First-principles data

We ran r²SCAN on Al in Fm-3m (uniaxial tension along [111] superimposed on a constant hydrostatic pressure of 4 GPa, other stress components relaxed, stress and strain relative to the hydrostatic state) (remark: past the first instability in r2SCAN) and found that its lowest phonon frequency at 17.5% tensile strain (small-supercell wavevectors, translational modes excluded, negative if imaginary) is -0.69 THz and its lowest phonon frequency at 20% tensile strain (small-supercell wavevectors, translational modes excluded, negative if imaginary) is -1.87 THz. When NiAl in Pm-3m (in compression along [100], other stresses relaxed) is calculated with r²SCAN, the lowest vibrational frequency of a small supercell strained 8% in compression (rigid translations removed, imaginary shown as negative) is 1.75 THz and the lowest vibrational frequency of a small supercell strained 10% in compression (rigid translations removed, imaginary shown as negative) is -0.74 THz. We ran r²SCAN on SiO2 in P3_121 (α-quartz type, relaxed shear deformation along [-12-1-3] on (01-11)) (remark: the indices depend on the axes' setting, which may be turned 180° about c from the usual one) and found that its lowest q = 0 optic-mode frequency at shear strain γ = 42% (negative for an unstable mode) is 4.95 THz. When BAs in F-43m (fully relaxed (111)[11-2] shear deformation) is calculated with r²SCAN, the frequency of the softest non-translational phonon mode in a small supercell under 35% shear strain (negative values denote imaginary modes) is 3.93 THz. When Ge in Fd-3m (isotropic in-plane tensile strain, (111) orientation, out-of-plane lattice spacing optimized) is calculated with r²SCAN, the lowest normal-mode frequency of a small supercell at biaxial strain ε = 16% (centre-of-mass translations omitted, negative for an unstable mode) is 1.90 THz. We ran r²SCAN on InP in F-43m (uniaxial tension along [111] superimposed on a constant hydrostatic tensile stress of 2 GPa, other stress components relaxed, stress and strain relative to the hydrostatic state) and found that its lowest phonon frequency at 12.5% tensile strain (small-supercell wavevectors, translational modes excluded, negative if imaginary) is 2.01 THz. When W in Im-3m (fully relaxed (110)[001] shear deformation) is calculated with r²SCAN, the frequency of the softest non-translational phonon mode in a small supercell under 28% shear strain (negative values denote imaginary modes) is 2.12 THz. We ran r²SCAN on SiC in P6_3mc (4H, biaxial tension, εxx = εyy, σzz = 0, z ⊥ (0001)) and found that its lowest normal-mode frequency of a small supercell at biaxial strain ε = 16% (centre-of-mass translations omitted, negative for an unstable mode) is 5.38 THz. When Cu in Fm-3m (uniaxial strain ⊥ (100), zero transverse strain) is calculated with r²SCAN (remark: past the first instability in r2SCAN), the lowest phonon frequency at 18% tensile strain (small-supercell wavevectors, translational modes excluded, negative if imaginary) is 1.30 THz, the lowest phonon frequency at 21% tensile strain (small-supercell wavevectors, translational modes excluded, negative if imaginary) is 0.81 THz and the lowest phonon frequency at 27% tensile strain (small-supercell wavevectors, translational modes excluded, negative if imaginary) is -1.21 THz. We ran r²SCAN on TiSi2 in Fddd (C54 structure, axes b < a < c, in biaxial tension in (010), equal strains in the plane, free along its normal) (remark: past the first instability in r2SCAN) and found that its lowest normal-mode frequency of a small supercell at biaxial strain ε = 10% (centre-of-mass translations omitted, negative for an unstable mode) is 2.60 THz. When Ir in Fm-3m (isotropic in-plane tensile strain, (111) orientation, out-of-plane lattice spacing optimized) is calculated with r²SCAN, the lowest normal-mode frequency of a small supercell at biaxial strain ε = 4% (centre-of-mass translations omitted, negative for an unstable mode) is 2.31 THz and the lowest normal-mode frequency of a small supercell at biaxial strain ε = 6% (centre-of-mass translations omitted, negative for an unstable mode) is 1.29 THz. When Ta in Im-3m (in hydrostatic tension) is calculated with r²SCAN, the lowest phonon frequency on a small supercell's q-grid at mean linear strain ε = 4% (zone-centre acoustic modes omitted, negative for an unstable mode) is 1.46 THz and the lowest phonon frequency on a small supercell's q-grid at mean linear strain ε = 6% (zone-centre acoustic modes omitted, negative for an unstable mode) is 0.58 THz. We ran r²SCAN on WSi2 in I4/mmm (C11b-type, sheared along [100] on the (010) plane, remaining stresses relaxed to zero) and found that its frequency of the softest non-translational phonon mode in a small supercell under 14% shear strain (negative values denote imaginary modes) is 1.30 THz. We ran r²SCAN on Al2O3 in R-3c (corundum structure, uniaxial tension along [2-1-10], all other stress components relaxed) (remark: past the first instability in r2SCAN) and found that its lowest phonon frequency at 15% tensile strain (small-supercell wavevectors, translational modes excluded, negative if imaginary) is -4.53 THz. We ran r²SCAN on AlN in P6_3mc (B4 phase, fixed isotropic pressure 4 GPa, tensile axis [2-1-10], all other stresses relaxed, hydrostatic state as the reference for stress and strain) and found that its lowest phonon frequency at 15% tensile strain (small-supercell wavevectors, translational modes excluded, negative if imaginary) is 5.28 THz. When Mo in Im-3m (in biaxial tension in (111), equal strains in the plane, free along its normal) is calculated with r²SCAN, the lowest normal-mode frequency of a small supercell at biaxial strain ε = 4% (centre-of-mass translations omitted, negative for an unstable mode) is 2.74 THz. When CoSi2 in Fm-3m (CaF2-type, uniaxial tensile stress along [100] superimposed on a fixed hydrostatic pressure of 8 GPa, other stresses relaxed, stress and strain measured from the pressurized state) is calculated with r²SCAN (remark: run without spin, though a magnetic state lies lower at the highest stress), the lowest phonon frequency at 12.5% tensile strain (small-supercell wavevectors, translational modes excluded, negative if imaginary) is -0.55 THz. When Nb in Im-3m (fully relaxed (123)[11-1] shear deformation) is calculated with r²SCAN (remark: the structure may change to another form before the highest stress), the frequency of the softest non-translational phonon mode in a small supercell under 24.5% shear strain (negative values denote imaginary modes) is 1.64 THz. When Si in Fd-3m (fully relaxed (111)[-1-12] shear deformation) is calculated with r²SCAN, the frequency of the softest non-translational phonon mode in a small supercell under 14% shear strain (negative values denote imaginary modes) is 3.93 THz and the frequency of the softest non-translational phonon mode in a small supercell under 21% shear strain (negative values denote imaginary modes) is 3.32 THz. When Ga2O3 in C2/m (β-Ga2O3 type, a > c > b, monoclinic angle 104°, [10-1] tension, other stress components relaxed) is calculated with r²SCAN, the lowest phonon frequency at 7.5% tensile strain (small-supercell wavevectors, translational modes excluded, negative if imaginary) is 3.20 THz and the lowest phonon frequency at 8.8% tensile strain (small-supercell wavevectors, translational modes excluded, negative if imaginary) is 3.07 THz. We ran r²SCAN on LiNbO3 in R3c (LiNbO3-type crystal, [1-100] shear loading on (0001), cell otherwise free to relax) and found that its frequency of the softest non-translational phonon mode in a small supercell under 14% shear strain (negative values denote imaginary modes) is 3.27 THz. When Si3N4 in P6_3/m (beta-Si3N4 structure type, [2-1-10] compression test, cell otherwise relaxed) is calculated with r²SCAN (remark: the structure may change to another form before the highest stress), the lowest vibrational frequency of a small supercell strained 24% in compression (rigid translations removed, imaginary shown as negative) is 3.69 THz. When Ru in P63/mmc (under a constant hydrostatic pressure of 4 GPa, in tension along [0001], other stresses relaxed, stress and strain counted from the hydrostatic state) is calculated with r²SCAN, the lowest phonon frequency at 5% tensile strain (small-supercell wavevectors, translational modes excluded, negative if imaginary) is 3.05 THz and the lowest phonon frequency at 7.5% tensile strain (small-supercell wavevectors, translational modes excluded, negative if imaginary) is 0.47 THz. When CaF2 in Fm-3m (fluorite structure, (001)[100] shear, other stress components relaxed) is calculated with r²SCAN, the frequency of the softest non-translational phonon mode in a small supercell under 21% shear strain (negative values denote imaginary modes) is -0.53 THz. When Co in P63/mmc (in compression along [0001], other stresses relaxed) is calculated with PBEsol, the lowest vibrational frequency of a small supercell strained 14% in compression (rigid translations removed, imaginary shown as negative) is 2.37 THz. When Ru2Al3 in I4/mmm (Os2Al3-type phase, stretched in the [100] direction under uniaxial stress conditions) is calculated with r²SCAN, the lowest phonon frequency at 12.5% tensile strain (small-supercell wavevectors, translational modes excluded, negative if imaginary) is 1.90 THz. When LiTaO3 in R3c (LiNbO3 structure, (10-10) biaxial tension, equal in-plane strains, zero out-of-plane normal stress) is calculated with r²SCAN (remark: past the first instability in r2SCAN), the lowest normal-mode frequency of a small supercell at biaxial strain ε = 6% (centre-of-mass translations omitted, negative for an unstable mode) is 2.03 THz and the lowest normal-mode frequency of a small supercell at biaxial strain ε = 8% (centre-of-mass translations omitted, negative for an unstable mode) is 2.02 THz. We ran r²SCAN on La2O3 in P-3m1 (A-type structure, in tension along [0001], other stresses relaxed) and found that its lowest phonon frequency at 15% tensile strain (small-supercell wavevectors, translational modes excluded, negative if imaginary) is 1.38 THz. We ran r²SCAN on MgO in Fm-3m (in tension along [111], other stresses relaxed) (remark: past the first instability in r2SCAN) and found that its lowest phonon frequency at 17.5% tensile strain (small-supercell wavevectors, translational modes excluded, negative if imaginary) is 2.58 THz, its lowest phonon frequency at 20% tensile strain (small-supercell wavevectors, translational modes excluded, negative if imaginary) is -1.66 THz, its lowest phonon frequency at 22.5% tensile strain (small-supercell wavevectors, translational modes excluded, negative if imaginary) is -3.79 THz and its lowest phonon frequency at 35% tensile strain (small-supercell wavevectors, translational modes excluded, negative if imaginary) is -9.48 THz. We ran r²SCAN on RuAl in Pm-3m (tensile axis ∥ [111], all other σij = 0) (remark: run without spin, though a magnetic state lies lower at the highest stress; past the first instability in r2SCAN) and found that its lowest phonon frequency at 15% tensile strain (small-supercell wavevectors, translational modes excluded, negative if imaginary) is -1.48 THz. When ZnO in P6_3mc (wurtzite-type, stretched along [2-1-10] with transverse and shear stresses relaxed to zero) is calculated with r²SCAN, the lowest phonon frequency at 17.5% tensile strain (small-supercell wavevectors, translational modes excluded, negative if imaginary) is 1.91 THz. We ran r²SCAN on Au in Fm-3m (fully relaxed (001)[100] shear deformation) and found that its frequency of the softest non-translational phonon mode in a small supercell under 5.2% shear strain (negative values denote imaginary modes) is 1.17 THz.